formula  space group  functional  remark  enthalpy of formation [eV atom⁻¹]
MgSc₂SnO₆  R3, rhombohedral  RPA@r2SCAN  doubtful: it includes the strain energy of another functional's geometry  -3.1
AlTaNi₂  P4/mmm, tetragonal  HSE06  -  -0.4
chalcopyrite CuBSe₂  -  HSE06  -  -0.2
PdCu₄Sn  F4̄3m, cubic  MACE-MPA-0 (machine-learned potential)  -  -0.1